Compound; Space group; Functional; Formation energy [eV per atom]
Sn2NiCo3; P21/m; r2SCAN; 0.00
BiSi2O4; P-1; r2SCAN; -2.55
ZrCu2O4; P-1; r2SCAN; -1.96
AlGe5Bi2; Cm; r2SCAN+rVV10; 0.05
BiTlRbF6; P21/c; r2SCAN; -2.50
VCsF3; P63/mmc; r2SCAN+U; -3.05
WFeP; P-62m; r2SCAN; -0.26
WHfBaO6; P212121; r2SCAN; -3.14